Calculated properties

Compound, Space group, System, Method, Remark, Result
amorphous Ga-Zn oxide (Ga:Zn = 2:1), -, "Ga atom (bonded to 5 O at 1.86 to 2.03 Å), defect-free, quenched sample 4", r²SCAN, such values missed their lab check; a learned potential made the glass, ⁷¹Ga quadrupolar coupling constant C_Q -8.1 MHz; asymmetry parameter η of the electric field gradient tensor 0.79
the reactant complex of the gas-phase protolysis MoCl4F + HF → MoCl3F2 + HCl, -, doublet, PBE0-D3(BJ)//ωB97X-D3(BJ), not checked against measurements, ΔH(298 K) relative to separated reactants -15.6 kJ/mol
second transition state in the aqueous cleavage of the W-O bond of WO2(OH)-OWO2OH (a cluster model of WO3) by two HF, -, "3 further explicit waters, etchant at 1 mol/L, its parts already together, a path on which the metal first binds the new group; at this point: H transfer", B3LYP-D4/C-PCM, -, W–O(leaving group) distance 2.001 Å; imaginary-mode frequency ν_i (magnitude) 86 1/cm
F-terminated Si(111) (one F per top-layer Si atom), -, "Al atom (in C2H6AlCl; bonded to 2 C and Cl, and to F of the surface) of reacted AlMe2Cl (turned into C2H6AlClF (with F from the slab, on Si)), surface concentration Γ = 0.87 nm⁻²", r2SCAN ΔSCF on r2SCAN+rVV10 geometries, "its lab check passed, but had no case like this; an idealized termination; its calibration, in a metal, may not carry over; other products may be lower", "Al 2p3/2 core ionization energy (relative to the vacuum level of the surface with no adsorbate, calibrated using one experimental peak) 79.61 eV"
"gas-phase protolytic release of cyclopentadiene from CpRh(butadiene) by CH3SH, leaving Rh(CH2CHCHCH2)(CH3S)", -, -, ωB97M-V//ωB97X-D3(BJ), this method missed its lab check on transition metals' reaction enthalpies, "Δ_rH(298 K) 128.0 kJ/mol; ΔG_rxn (100 °C, 1 bar) 123.6 kJ/mol; ΔG_rxn (200 °C, 1 bar) 122.5 kJ/mol; ΔG_rxn (300 °C, 1 bar) 121.5 kJ/mol; ΔG_rxn (400 °C, 1 bar) 120.6 kJ/mol"
GaP(110) (clean surface), -, "reaction As (adatom) + P (top layer) → As (top layer) + P (adatom) (incorporation of an adatom), in-plane supercell area of 1.25 nm²", r2SCAN+rVV10, -, "change in the cell's outward dipole (with As in the top layer, and the P atom that it displaced as an adatom nearby, from the slab with As as an adatom) -0.03 e Å"
gaseous MoO2Cl2(NHMe2), -, name: dichloro(dimethylamine)dioxomolybdenum, G0W0@ωB97X-D3(BJ)//ωB97X-D3(BJ), not checked against measurements, "binding energy of occupied level 1, counted from the highest, with levels of like energy grouped 10.8 eV; binding energy of occupied level 2, counted from the highest, with levels of like energy grouped 11.1 eV; binding energy of occupied level 3, counted from the highest, with levels of like energy grouped 11.6 eV; binding energy of occupied level 4, counted from the highest, with levels of like energy grouped 11.8 eV; binding energy of occupied level 5, counted from the highest, with levels of like energy grouped 11.9 eV; binding energy of occupied level 6, counted from the highest, with levels of like energy grouped 12.3 eV"
amorphous gallium-zinc oxide (5:1 Ga:Zn), -, "O atom (of a hydroxyl; neighbours Ga at 1.89 Å (which has 4 O), Ga at 1.94 Å (4 O); H at 0.968 Å; 0.97 Å from the defect) at interstitial H (charge +1; as a hydroxyl; nearest metals Ga at 2.5 Å, Ga at 2.6 Å, Ga at 3.1 Å, Ga at 3.4 Å and Ga at 3.5 Å), 1 eV smearing, energy calibration from the experimental ZnO peak position", LAK with a full core hole on r2SCAN geometries, such values missed their lab check; a learned potential made the glass, "leading-edge position of the O K-edge XAS at σ_abs = 0.25 Mb 534.60 eV; O K-edge XAS intensity-weighted average energy (IWAE, 528–548 eV) 539.40 eV; E_peak (O K-edge XAS, peak 1 of 4) 536.1 eV; O K-edge NEXAFS peak energy (2nd peak out of 4) 539.2 eV; position of the 3rd of 4 oxygen K-edge X-ray absorption peaks 543.7 eV; position of the 4th of 4 absorption peaks at the O K edge 546.1 eV"
(10-10) face of AlN whose topmost Al atoms each carry one NH2 and whose topmost N atoms each carry one H, -, "band of the Al-N stretch of NH2 bonded to Al and Hf (mixed with the antisymmetric Al-N stretch of NH bonded to three Al; one mode per cell) at the reacting site after the step N-H* + HfCl4 → N-HfCl3* + HCl, in-plane cell area of 0.9 nm²", r2SCAN+rVV10, the product may have lower forms, mean length of the bonds involved in the stretch 1.901 Å
hydrogen-passivated Ge(100)-2×1 surface with one hydrogen atom on each dimer atom, -, "etch step (*Ge)Ge(OH)3 + HF(g) → *GeH + GeF(OH)3(g) (HF breaking the last Ge-Ge back bond; once the site has reacted with 2 H2O), simulation cell of 1.28 nm²", transition-state theory on rev-vdW-DF2//r2SCAN+rVV10, r2SCAN+rVV10 missed its lab check on barriers, log10 of the reaction rate per free site in s⁻¹ from the gas phase at 1 Torr and 25 °C -17.4; log10 of the reaction rate per free site in s⁻¹ from the gas phase at 1 Torr and 250 °C -8.9; log10 of the reaction rate per free site in s⁻¹ from the gas phase at 1 Torr and 600 °C -4.2; decadic logarithm of the barrier-crossing rate constant in s⁻¹ from the adsorbed state at 25 °C -15.7; decadic logarithm of the barrier-crossing rate constant in s⁻¹ from the adsorbed state at 250 °C -3.4; decadic logarithm of the barrier-crossing rate constant in s⁻¹ from the adsorbed state at 600 °C 3.1
RhCl(PF3)2* + Al* -> Rh(PF3)2* + AlCl* on Rh (211), -, -, rev-vdW-DF2, "the barrier may be far too high, as the path may not begin at the reactant's lowest pose; the path may not begin at the reactant's pose; further bonds break past the saddle", "length of the breaking Rh-Cl bond in the transition state 2.84 Å; r(Cl···Al) of the newly forming bond in the transition structure 2.58 Å; transition-state imaginary-mode wavenumber with immobile slab atoms, sign dropped 88 1/cm; net charge on the adsorbate at the saddle point (Bader partitioning) 0.79 e; ZPE correction to the forward barrier -0.02 eV"
post-reaction complex for the gas-phase ligand metathesis GaH2F + AlH3 → GaH3 + AlH2F, -, spin-zero state, ωB97X-D3(BJ), -, entropy change from the isolated reactants at 298 K and 1 bar -141.0 J/(mol K); internuclear distance R(Ga–Al) of the additional bond between the two reactant fragments 2.56 Å; Mayer bond order for the additional inter-reactant Ga-Al bond 0.39; internuclear distance R(Ga–H) of the additional bond between the two reactant fragments 1.74 Å; Mayer bond order for the additional inter-reactant Ga-H bond 0.46; internuclear distance R(H–Al) of the additional bond between the two reactant fragments 1.74 Å
"dried amorphous SiO2 surface with strained, exposed Si and a free OH density of 1.4 nm⁻²", -, "C atom (bonded to 3 H and C; 1.8 Å above the adsorbate-free surface's top heavy atom) of intact adsorbed Hf(MeCp)2Me(OMe), surface concentration Γ = 0.69 nm⁻²", PBEsol ΔSCF on r2SCAN+rVV10 geometries, "not checked against measurements; one small patch, and a learned potential made the glass; the surface is metastable, as it has a lower form", "core-level C 1s binding-energy shift (relative to C bonded to 3 H and C in gaseous Hf(MeCp)2Me(OMe), 1.50 Å from its heavy neighbour) -0.13 eV"
anatase TiO2 co-doped with 1 La and 1 V on Ti sites per 16 formula units, -, "most stable arrangement identified, P1 cell fully relaxed at 0 GPa", HSE06 on r2SCAN+rVV10 geometries, not checked against measurements, calculated VBM–CBM gap 3.45 eV
amorphous In-Ga-Zn oxide (In:Ga:Zn = 1:3:6), -, "O atom (of a hydroxyl; neighbours Zn at 1.98 Å (which has 4 O), Zn at 2.15 Å (5 O), In at 2.33 Å (6 O); H at 0.983 Å; 0.98 Å from the defect) at interstitial H (charge +1; as a hydroxyl; nearest metals Zn at 2.4 Å, Zn at 2.4 Å, Zn at 2.5 Å, In at 2.8 Å and Ga at 2.8 Å), 1 eV broadening, energy scale calibrated to ZnO's measured peak", LAK with a full core hole on r2SCAN geometries, not checked against measurements; a learned potential made the glass; includes a lasting rearrangement of the glass, O K-edge absorption intensity at the top of peak 1 of 2 (as a cross section) 1.25 Mb; X-ray absorption cross-section σ at the 2nd of 2 O K-edge peaks 1.36 Mb
amorphous HfO2 surface carrying 6.7 × 10¹⁴ OH/cm², -, "band of the antisymmetric Hf-O stretch of OH bonded to two Hf (one mode per cell) at the reacting site after the step O-H* + HfCl4 → O-HfCl3* + HCl, in-plane cell area of 1.2 nm²", rev-vdW-DF2, "such values missed their lab check in r2SCAN+rVV10; one small patch, and a learned potential made the glass; the product may have lower forms", harmonic normal-mode frequency 501 1/cm
dissociation of adsorbed RuF5 into adsorbed RuF4 and F on Al-precovered Ru(0001) (13.8 Al atoms per nm²), -, in-plane cell area 1.02 nm², rev-vdW-DF2, further bonds break past the saddle, "length of the breaking Ru-F bond in the transition state 2.26 Å; transition-state imaginary-mode wavenumber with immobile slab atoms, sign dropped 267 1/cm; net charge on the adsorbate at the saddle point (Bader partitioning) -3.37 e; ZPE correction to the forward barrier -0.03 eV"
"HfO2 in the polar orthorhombic phase (space group Pca2_1, No. 29) with uncompensated V_O on 3.12% of O sites", -, "in its most stable orientation for a coherent match to the (111) plane of the polar polymorph under 0% biaxial strain, Hf32O62 supercell", r2SCAN+rVV10, not checked against measurements, short lattice constant of the pseudocubic cell 5.015 Å; intermediate axis length of the pseudocubic unit cell 5.024 Å; largest pseudocubic lattice parameter 5.229 Å
antiferroelectric lead(II) zirconate, -, "molybdenum-on-zirconium substitution, chemical potentials referenced to the elemental phases", r2SCAN with HSE06 band edges, not checked against measurements, "formation energy for E_F in the middle of the band gap 4.46 eV; energetically most favorable charge state, Fermi level halfway between VBM and CBM 2 e"
a-Si3N4 with 4.3 F/nm² and 4.3 NH/nm², -, "N atom (bonded to 3 H, and to Si of the surface; donating an H bond to N) of intact adsorbed NH3, surface concentration Γ = 0.86 nm⁻²", PBEsol ΔSCF on r2SCAN+rVV10 geometries, "its lab check passed, but had no case like this; one small patch, and a learned potential made the glass; the surface is metastable, as it has a lower form", "N 1s core ionization energy (relative to the vacuum level of the surface with no adsorbate, calibrated using one experimental peak) 406.13 eV; N 1s chemical shift referenced to the substrate's own N 1s line 3.20 eV"
amorphous indium-gallium oxide (2:1 In:Ga), -, "O atom (bonded to 4 In at 2.13 to 2.23 Å), quenched, defect-free, sample ID 7", HSE06 on r2SCAN geometries, such values missed their lab check; a learned potential made the glass, ¹⁷O C_Q -2.59 MHz
3C polytype of SiC (F-43m) with titanium substituting for 3.12% of the carbon at a dopant density of 1.5×10²¹ cm⁻³, -, "ordered neutral dopants, r2SCAN lattice parameters of the pristine host, site symmetry 3m, spin-orbit coupling neglected", HSE06 on r2SCAN geometries, not checked against measurements, calculated mean energy of the second-lowest Ti d level in the gap (above the valence band edge) 2.10 eV; calculated bottom of the second-lowest Ti d level in the gap (above the valence band edge) 2.10 eV; calculated top of the second-lowest Ti d level in the gap (above the valence band edge) 2.10 eV; filling of the second-lowest Ti d level in the gap 100 %; share on Ti of the second-lowest Ti d level in the gap 44 %
(111)Si/SiO2 structure, -, O atom (bonded to 1 H at 0.96 Å and 1 Si at 1.61 Å with an angle of 115°; 3.1 Å from the defect's centre; 4.5 Å into the amorphous SiO2 from the interface) at a Si dangling bond (backed by two O and one Si) with added F (charge 0; 1.6 Å into the amorphous SiO2 from the interface) in a stack, PBEsol ΔSCF on HSE06 geometries, atoms' shifts narrowly missed their lab check; one small model of the interface, "O 1s core-level shift relative to the same atom in the defect-free structure -0.47 eV; initial-state part of the defect-induced O 1s BE shift (same atom, with vs. without the defect) -0.39 eV; O 1s chemical shift due to final-state effects, relative to the same atom in the defect-free system -0.08 eV"
reaction H2* + Cl* → HCl* + H* on Al-terminated RuAl(100) precovered with 5.6 Cl per nm², -, in-plane cell area 1.07 nm², r2SCAN+rVV10//rev-vdW-DF2, the same calculation in rev-vdW-DF2 missed its lab check on clean surfaces' barriers; the search may have missed a lower arrangement of the layer, ΔE‡ from the separately adsorbed reactants 1.20 eV
"Si2Cl6(ad) → 2 SiCl3(ad) on Si-terminated NbSi2(10-12), precovered with 3.9 Si per nm²", -, in-plane cell area 1.53 nm², harmonic transition-state theory on optB88-vdW//rev-vdW-DF2, the same calculation in rev-vdW-DF2 missed its lab check on clean surfaces' barriers; the surface itself rearranges; the search may have missed a lower arrangement of the layer; DFT didn't follow the whole path, "log10(k_rev/s⁻¹) at 300 °C, per site at unit coverages -4.9"
clean Mo(110), -, "band of the symmetric Mo-C stretch of CH3 bonded to three Mo (one mode per cell) at the reacting site after the step OMe* → O* + CH3* (earlier: OMe is adsorbed alone), in-plane cell area of 1.1 nm²", GGA-PBEsol, the product may have lower forms, mean length of the bonds involved in the stretch 2.321 Å
scandium trialuminide, Pm-3m, "L1_2 structure, at 4 GPa hydrostatic pressure, uniaxial tension along [111], other stresses relaxed, stress and strain measured from the pressurized state", r²SCAN, not checked against measurements; in r2SCAN an instability sets in before the peak, "ideal tensile strength (ITS, first local maximum in true stress) 20.4 GPa; critical engineering strain ε_c at peak tensile stress 20 %"
aqueous-phase reaction of the OH⁻ anion with the cyclic silicon nitride cluster SiF2NH(SiH2NH) that breaks the Si–N bond of SiF2-NH, -, "associative pathway, 3 additional explicit waters, etchant concentration 1 mol/L", ωB97M-V/C-PCM//B3LYP-D4, this method missed its lab check; the change with temperature is unreliable; ωB97M-V's Si-N barriers are far below those from measured etch rates, log10(k_Eyring/s⁻¹) per bond at 80 °C with 1 mol/L etchant 5.8
zincblende zinc monosulfide, F-43m, palladium-on-zinc substitution, HSE, less sure for a partly filled d or f shell; a charge may not be stable; the host's gap may be too narrow, trap level E_t − E_v (1-/2-) 3.11 eV; trap depth E_c − E_t (1-/2-) 0.27 eV
zinc blende ZnO doped with 4.17% Co on the cation sites, -, "zero stress, one Zn46Co2O48 special quasirandom structure (SQS)", HSE06 on r2SCAN+rVV10 geometries, not checked against measurements, "ΔE_v relative to wurtzite (anion alignment) 0.00 eV; conduction band edge position relative to the wurtzite conduction band edge, aligned at the anions -0.11 eV"
splitting of the Ge–N bond of GeF3-NH2 (a molecular model of the oxidised surface of germanium nitride) on reaction with HCl in water, -, "1 M pre-complexed etchant, +3 explicit H2O, associative route", PBE0-D3(BJ)/SMD//B3LYP-D4, "this method missed its lab check; no saddle was found, so a constrained structure stands in for it", ΔG of TS1 for Ge-Cl bond formation at 25 °C with respect to the separate reactants 28.3 kJ/mol
water-solvated [Ag(C3H3O4)(H2O)2] complex, -, "distorted T-shaped, singlet, ligand bound by 1 carboxyl O, protonated at carboxyl O; ligand, in any protonation state: malonate", B3LYP-D4/C-PCM with no outer waters, -, max. harmonic vib. freq. 3842 1/cm